Computed values

- yttrium rhodium tin phosphide YRh5SnP2 [P4/mmm], neutral point defect Va_P, 36 atoms per supercell: GGA-PBEsol DOS near E_F (about ±0.4 eV) 0.540 states/eV per atom
- Pd5Si [Cmcm]: r²SCAN DOS near E_F (about ±0.4 eV) 0.646 states/eV per atom
- As3 S2 Sb1 Sc6 [P-1], point defect Y_Sc (next to 3 As, 2 S and 1 Sb), on 1 of 18 sublattice sites: HSE DOS near E_F (about ±0.4 eV) 0.262 states/eV per atom
- molybdenum vanadium tin sulfide MoVSn2S8 [P3m1]: HSE06+D3(BJ) DOS near E_F (about ±0.4 eV) 0.082 states/eV per atom, highest spin moment of any atom 1.223 μ_B